DD-r2SCAN predicts that an Ag_Hf center in HZO (No. 7) (spin magnetic moments of 2 and 1 μB in charge states +1 and 0, respectively, metastable in charge state 0) (remark: the same atoms are lower as another defect; the host also self-traps holes; such values missed their lab check) has a vertical photoionization energy (hole release from charge +1) of 2.25 eV.

DD-r2SCAN gives a nearest-neighbor H_i–C_O pair in bixbyite indium oxide (net magnetization 1 μB (q = 0), 0 μB (q = -1)) (remark: one charge is never the lowest (negative U); such values missed their lab check) a vertical photoionization energy (electron release from charge -1) of 1.61 eV.